Computed values

* amorphous In-Ga oxide (In:Ga = 1:5), Ga atom (bonded to 4 O; 2.85 Å from the defect) at interstitial H (charge +1; as a hydroxyl; nearest metals Ga at 2.3 Å, Ga at 2.6 Å, Ga at 2.8 Å, Ga at 2.8 Å and Ga at 2.8 Å): r²SCAN (remark: such values missed their lab check; a learned potential made the glass) ⁷¹Ga quadrupolar coupling constant C_Q -12.0 MHz, quadrupole asymmetry parameter η 0.65
* adsorbed Al(CH3)2 on RhAl(110) (mixed Al/Rh termination, PF3 precoverage 3.0 nm⁻²), surface cell area 1.01 nm²: rev-vdW-DF2 adsorbate net charge from Bader charge analysis 0.90 e, ΔΦ (after minus before adsorption) -0.42 eV, harmonic ν_max of the adsorbate 3043 1/cm
* gaseous Cr(CO)4(NH3), name: amminetetracarbonylchromium: B2GP-PLYP-D3(BJ)//ωB97X-D3(BJ) (remark: not checked against measurements; the double hybrid and the other functionals disagree; a ground state's spin is unsure; spin-contaminated; this method's vertical and adiabatic electronic energies are in an impossible order, so at least one is poor) adiabatic ionization energy 8.35 eV
* H2 dissociation (H2* → 2 H*) on Rh(111) with 4.0 preadsorbed CHC per nm², surface cell area 1.01 nm²: r2SCAN+rVV10//rev-vdW-DF2 (remark: the same calculation in rev-vdW-DF2 missed its lab check on clean surfaces' barriers; the surface itself rearranges; an adsorbed state may be short-lived; the slab's lower magnetic state isn't used; the top lies below the separated reactants or products) energy barrier for the surface reaction from the adsorbed initial state -0.02 eV
* β-Si3N4(0001) with 6.0 NH2 and 6.0 NH per nm², band of the N-H stretch of NH bonded to Hf and N (one mode per cell) at the reacting site after the step N-HfCl3* + N2H4 → N-HfCl2(NHNH2)* + HCl (earlier: HfCl4 binds at N-H and loses Cl as HCl), 1.5 nm² cell: PBEsol (remark: the product may have lower forms) mean internuclear distance r of the bonds taking part in the stretch 1.025 Å
* protonolysis reaction Ti(NH2)2F2(g) + NH3(g) → Ti(NH2)3F(g) + HF(g): r2SCAN-D4//ωB97X-D3(BJ) (remark: the same calculation in ωB97M-V missed its lab check on transition metals' reaction enthalpies) ΔHr(T = 298 K) 111.2 kJ/mol
* hexagonal La2O3 (space group P-3m1), Al-for-La substitution paired with an Al-for-La substitution, charge 0, Ci but nearly C2h symmetry: HSE06 at r2SCAN's lattice mean Al–O bond length over 3 bonds for the other of the two Al atoms in the defect 1.782 Å, average Al–O bond length over 3 bonds to one of the two Al atoms in the defect 1.782 Å
* B4 ZnO, Na-for-Zn substitution paired with a S-for-O substitution, charge state +1: r²SCAN (remark: such values missed their lab check, which had only other elements) initial-state Zn 2p core-level shift ΔEB with respect to the perfect crystal for the atom at 3.7 Å from the defect centre 1.76 eV
* a-Ga-Zn-O (cation ratio Ga:Zn = 1:1), 12 O atoms (those within 4 Å of the defect) at an O vacancy holding one H (charge +1; as H on metal; the missing O was bonded to 1 Ga and 3 Zn; nearest metals Ga at 1.9 Å, Zn at 2.1 Å, Zn at 2.7 Å, Ga at 2.8 Å and Zn at 3.1 Å): r²SCAN (remark: not checked against measurements; a learned potential made the glass; without the cell's charged background, about 0.2 eV higher per unit of positive charge) mean O 1s binding energy shift in the initial-state approximation, relative to the same atoms without the defect 0.08 eV
* C (space group Fd-3m), Cr on C's site, charge -1, spin 1/2, about D2d symmetry: r2SCAN on HSE06 geometries total carbon spin population 0.05 electrons, total chromium spin population 0.95 electrons
* single In adatom at an A step (with a square microfacet) of Pt(111): RPBE (remark: the same calculation in r2SCAN+rVV10 missed its lab check on metal adatoms) adsorption energy at the step foot, relative to the free atom (negative = bound) -3.772 eV
* the reactant complex of the gas-phase protolysis SnCl4 + HN(CH3)2 → Sn(N(CH3)2)Cl3 + HCl, singlet: ωB97X-D3(BJ) hydrogen–chlorine distance for the bond that the reaction forms 3.00 Å, H-Cl MBO (bond formed on reaction) 0.00